Calculated properties

Experimentally, BeSe (F-43m) has a band gap of 4.2 eV. When zinc-blende BeSe (F-43m) is calculated with HSE06 hybrid DFT, the calculated energy band gap is 3.5 eV.